Calculated properties

r²SCAN gives Ni on Li's site in ferroelectric LiTaO3 (R3c) a nearest-neighbor Ni-O distance (charge state -1) of 1.85 angstrom and a Ni off-site displacement, q = -1 of 0.83 angstrom.